Simulation summary

r2SCAN+rVV10 gives K2AgP [Cmcm] a mean on-site interatomic force constant (IFC) for K of 30 N/m, a mean on-site interatomic force constant (IFC) for Ag of 86 N/m and a mean on-site interatomic force constant (IFC) for P of 94 N/m.